Calculated properties

r²SCAN run on CsK5H4F2 (space group C2/m) finished: CBM effective mass = 1.07 m_e
r²SCAN run on (110) Na₂KSb surface (space group Fm-3m, #225), film thickness 10.9 Å finished: electron affinity = 2.32 eV [experiment: Na2KSb (cubic, Fm-3m): electron affinity = 1 eV (p-type)]
SOGGA run on cesium hydride (CsH) (space group P-6m2, #187), Ba_Cs center, 1 out of 18 (remark: doubtful) finished: net μ_spin per cell = 0.498 Bohr magnetons, largest atomic spin magnetic moment = 0.016 Bohr magnetons
PBEsol run on Mg₂SrH₆ (space group P4/mmm, #123), Sb_Mg center, 1 out of 8 finished: net μ_spin per cell = 1 Bohr magnetons, largest atomic spin magnetic moment = 0.071 Bohr magnetons